Simulation summary

r²SCAN with HSE06 band edges gives a Ge-for-Zn substitution in cubic MgSe$_8$Zn$_7$ (F$\bar{4}$3m, #216) (an ordered alloy, on the 4b site with 4 Se neighbours at a mean 2.47 Å, in the growth that favours it most, with chemical potentials relative to the elements of 0 eV for Ge and -1.18 eV for Zn) (remark: not checked against measurements) a charge-state +2 formation energy (E$_F$ at the VB maximum) of -1.06 eV, a charge-state +1 formation energy (E$_F$ at the VB maximum) of -0.11 eV, a charge-state 0 formation energy (E$_F$ at the VB maximum) of 1.18 eV and a formation energy with the Fermi level at midgap of 1.14 eV.

r²SCAN on HSE06 geometries gives a C-for-O substitution complexed with a Ti-for-Hf substitution in orthorhombic hafnium(IV) oxide (HfO$_2$) (Pca2$_1$, #29) (charge -1, spin 1/2, on the O site with 3 Hf at a mean 2.10 Å, about C1 symmetry, nucleus: O with 4 Hf at 2.13 to 2.25 Å, 2.86 Å from the atom with the most spin) (remark: this charge is never the stable one; the electron may be partly the host's own) a ¹⁷O quadrupole coupling constant of -1.25 MHz and a ∫(ρ↑ − ρ↓) dV over the atom's Voronoi cell of 0.023 electrons.